{"formula": "V₂S", "sg": "#129", "case": "neutral S on the vanadium site (S_V) (14-fold site), cell size N_atoms = 24", "xc": "DFT (LDA)", "density of states within about 0.4 eV of the Fermi energy [states/eV per atom]": 0.762}
{"formula": "CdSn₃Se₄", "sg": "#123", "case": "Ge-on-Sn substitution (GeSn) (site 2 of 2), substituted fraction x = 1/12", "xc": "hybrid DFT (HSE06)", "remark": "doubtful: the cells may differ in a second way, such as a distortion that only some of them made, so their differences needn't come from the stated change", "density of states within about 0.4 eV of the Fermi energy [states/eV per atom]": 0.025}
{"formula": "Y5Si3", "sg": "P63/mcm", "xc": "WC", "density of states within about 0.4 eV of the Fermi energy [states/eV per atom]": 0.677}
{"formula": "ZrCoZn", "sg": "#11", "xc": "DFT-PBEsol", "density of states within about 0.4 eV of the Fermi energy [states/eV per atom]": 0.637}
{"formula": "Mo2Sb3", "sg": "C2/m", "case": "Sn substituting for Sb (site 3 of 3), 1 in 18", "xc": "DFT-PBEsol", "remark": "doubtful: the average over energy may be far from the value at the Fermi level itself, and can even change the other way", "density of states within about 0.4 eV of the Fermi energy [states/eV per atom]": 0.487}
{"formula": "ZrP", "sg": "#160", "case": "neutral P vacancy (VP) (site 1 of 2), cell size N_atoms = 28", "xc": "SG4", "density of states within about 0.4 eV of the Fermi energy [states/eV per atom]": 0.399}
{"formula": "TaW₄Ge₂Si₈", "sg": "#139", "xc": "TM", "density of states within about 0.4 eV of the Fermi energy [states/eV per atom]": 0.185}
{"formula": "La₈Ge₃Se₅", "sg": "#166", "case": "Cl-on-Se substitution (ClSe) (site 1 of 3), substituted fraction x = 1/10", "xc": "DFT-PBEsol", "density of states within about 0.4 eV of the Fermi energy [states/eV per atom]": 0.373}